| Compound | Symmetry | Method | Result | experimental value |
|---|---|---|---|---|
| Ti2SiO6 | P42/mnm | r2SCAN+U | density 4.26 g/cm³; energy above competing phases 95 meV/atom | - |
| Mg2SiO4 | Pbam | r2SCAN meta-GGA | density 3.80 g/cm³; energy above competing phases 171 meV/atom; cohesive energy 5.69 eV/atom | Mg2SiO4 (phase not stated): density 3.21 g/cm³ (orthorhombic) |
| ZrTa3Mn4 | Im-3m | r2SCAN meta-GGA | density 12.22 g/cm³; energy above competing phases 91 meV/atom; cohesive energy 5.35 eV/atom | - |
| NbGdSiN4 | Pnma | r2SCAN meta-GGA | density 6.12 g/cm³; energy above competing phases 105 meV/atom; cohesive energy 6.22 eV/atom | - |